We ran r2SCAN meta-GGA on an O atom (neighbours Zn at 2.00 Å (which has 4 O), In at 2.04 Å (5 O), Ga at 2.04 Å (5 O), In at 2.33 Å (5 O); 2.92 Å from the defect) at an O vacancy (charge 0; the missing O was bonded to 2 In and 2 Zn; nearest metals Zn at 1.7 Å, In at 1.9 Å, In at 2.1 Å, Zn at 2.6 Å and Zn at 3.2 Å) in non-crystalline InGaZnO₄ formed by cooling at 270 kelvin per picosecond (remark: such values missed their lab check; a learned potential made the glass) and found that its oxygen-17 quadrupolar coupling C_Q is -2.89 MHz and its EFG asymmetry parameter η is 0.51.